Computed values

r²SCAN + SOC predicts that Ba2 La1 Nb1 O6 (C2/m) has a spin-splitting energy ΔE (VB) of 0.00 meV, a valence-band linear Rashba/Dresselhaus spin-splitting coefficient of 0.00 eV Å, a conduction band spin-splitting energy of 0.00 meV and a CB spin-splitting coefficient α of 0.00 eV Å.
r²SCAN predicts that Ca2 Cu1 Ge4 Pt3 (P-4m2) has a 3d-projected local density of states at the Fermi level per eV per calcium atom of 0.33, a 5d-projected local density of states at the Fermi level per eV per platinum atom of 0.29, a 3d-projected local density of states at the Fermi level per eV per copper atom of 0.15, a 4s-projected local density of states at the Fermi level per eV per germanium atom of 0.050 and a 4p-projected local density of states at the Fermi level per eV per germanium atom of 0.44.
r²SCAN gives Sr2NdCu2NbO8 (I4/mcm) a mean Cu spin moment together with the spin it induces in its surroundings of 0.63 Bohr magnetons.
r²SCAN gives NaSi2O4(OH)·H2O (Fdd2) a modulus of elasticity in shear of 28.6 GPa, an elastic modulus of 71.5 GPa, a Poisson's ratio (μ) of 0.25, a calculated density of 2.29 g/cc, a bulk modulus B of 44.1 GPa and a universal anisotropy factor AU of 1.3. When it is measured, the density is 2.21 g/cm³ (grumantite).
r²SCAN+rVV10 predicts that KCuOsCl6 (C2) has a net magnetization of 0.10 T.
r²SCAN gives Mg2Pd4Cu3 (C2/m) an Im ε_inter at ħω = 3 eV of 8.8 and an Im ε_inter at ħω = 5 eV of 6.1.
r²SCAN+U gives O12 Sr1 W4 (Im-3m) a W 5d orbital occupancy per atom of 3.2, a mean energy of the filled tungsten 5d states measured from the Fermi level of -6.20 eV, an O 2p orbital occupancy per atom of 4.9 and a mean energy of the filled oxygen 2p states measured from the Fermi level of -5.15 eV.
r²SCAN gives TiV2PtN (P4/mmm) a V quadrupolar coupling constant CQ (absolute value) of 7.74 MHz, a V NQR frequency ν_NQR (highest line) of 1.66 MHz, a principal component of the electric field gradient at the nitrogen site of 0.43 ×10²¹ V/m², a (Vxx − Vyy)/Vzz at the N site of 0.66, a N quadrupolar coupling constant CQ (absolute value) of 0.214 MHz and a N NQR frequency ν_NQR (highest line) of 0.196 MHz.